Computed values

When ZnCuNi$_2$ (space group I$\bar{4}$m2) is calculated with r²SCAN, the G-modulus is 65 GPa and the elastic modulus is 175 GPa.
We ran r²SCAN on PdSrGe$_2$As (space group I4mm) and found that its crystal density is 6.58 g/cc, its energy relative to competing phases is 83 meV/atom, its cohesive energy is 3.92 eV/atom and its N(E$_F$) is 0.19 per eV per atom.
When YPtAs-type PtBaAs is calculated with r2SCAN+rVV10, the formation energy per atom is -1.1 eV/atom.
When ScCsP$_2$O$_7$ (space group P312) is calculated with DD-r2SCANH with spin-orbit coupling, the theoretical E$_{gap}$ is 8.8 eV.
When Sc2Mn3Os (space group P63/mmc) is calculated with r²SCAN, the formation energy per atom is -0.3 eV/atom.
When SnTl$_2$F$_6$ (space group P$\bar{3}$m1) is calculated with PBE, the formation energy per atom is -2.2 eV/atom.
When Sr2Mn2As2O (space group P-4m2) is calculated with r²SCAN, the crystal density is 4.96 g/cc, the energy relative to competing phases is 71 meV/atom and the cohesive energy is 4.10 eV/atom.
We ran PBE on PdY$_2$BaO$_5$ (space group P4/mbm) and found that its magnetic moment per atom is 0.0 μ_B/atom.
We ran optB86b-vdW on ReNaO$_4$ (space group I4$_1$/a) and found that its atomic volume is 14 Å³ per atom.
We ran PBE0 on Li2Mg(CO3)2 (space group C2) and found that its magnetic moment per atom is 0.0 μ_B/atom.
When β-U$_3$O$_8$ is calculated with r2SCAN+U, the largest atomic magnetic moment is 0.90 Bohr magnetons, the J$_s$ is 0.00 T and the energy of the lowest non-ferromagnetic order relative to the ferromagnetic state is -7 meV per magnetic atom.
When K$_2$Rb$_5$Te$_3$ (space group Cmcm) is calculated with r2SCAN+rVV10, the theoretical E$_{gap}$ is 0.0 eV.